Calculations on the Ti$_{\mathrm{Zr}}$ defect in m-ZrO$_{2}$ (spin magnetic moments of 1 and 0 μB in charge states +1 and 0, respectively) with HISS (remark: the same atoms are lower as another defect) yield a mass-weighted atomic displacement between the relaxed +1 and 0 charge states of 2.81 amu^½ Å and a max. atomic displacement, +1/0 of 0.27 Å.

With HSE06 on r²SCAN geometries, we obtain for carbon interstitial at the 90-degree C-core basal-plane Shockley partial in hexagonal SiC [No. 186] (4H polytype, Burgers vector 1/3⟨1-100⟩, line along ⟨11-20⟩, glide plane (0001), core structure: glide set, with the single-period reconstruction, one defect per 12.3 Å of line) (remark: not checked against measurements) a charge transition level ε(+1/0) in the bulk, relative to the VBM of 1.52 eV, a charge transition level ε(0/-1) in the bulk, relative to the VBM of 2.58 eV and a charge transition level ε(-1/-2) in the bulk, relative to the VBM of 2.69 eV.

With r²SCAN+rVV10, we obtain for a parallel-plate capacitor of wurtzite-type Al$_{0.67}$Sc$_{0.33}$N(0001) with both Mo(110) plates grounded (8 cation planes thick, ordered alloy with zigzag chains of the rarer cation, bcc Mo strained to fit the film, single domain, with Si in place of all the outermost cations at its top interface, polarized away from the top interface, planes counted from the interface that the polarization points away from) (remark: not checked against measurements; an interface reacted) a layer-resolved density of states at E$_{F}$ for cation layer 7 of 0.011 per eV per cation and a layer-resolved density of states at E$_{F}$ for cation layer 8 of 0.052 per eV per cation.

Calculations on a Tc-on-Ga substitution in zinc-blende gallium phosphide (charge -1, spin 1/2, about C3v symmetry, nucleus: Ga with 4 P at 2.34 to 2.37 Å, 3.93 Å from the atom with the most spin, mean of 3 alike) with DFT-HSE06 (remark: the isotropic part lacks core polarization) yield an A$_{iso}$(⁶⁹Ga) of 242 MHz and an anisotropic part (A∥ − a$_{iso}$)/2 of the ⁶⁹Ga hyperfine interaction of 7.17 MHz.